Simulation summary

formula, space group, system, method, result
lutetium aluminum oxide (Lu3AlO6), R-3, at 300 K, r2SCAN meta-GGA, a-axis lattice thermal conductivity of a single 100 nm grain 5.7 W/mK; phonon thermal conductivity in the b direction inside one 100 nm grain 5.7 W/mK; intragrain lattice thermal conductivity along c for a grain size of 100 nm 4.9 W/mK
ErZnAsO, P4/nmm, hole-type charge carriers, r2SCAN + spin-orbit coupling, thermoelectric power at 300 K and a carrier density of 1e+18 cm⁻³ 517 μV K⁻¹; thermoelectric power at 300 K and a carrier density of 1e+19 cm⁻³ 333 μV K⁻¹; thermoelectric power at 300 K and a carrier density of 1e+20 cm⁻³ 189 μV K⁻¹; thermoelectric power at 300 K and a carrier density of 1e+21 cm⁻³ 60 μV K⁻¹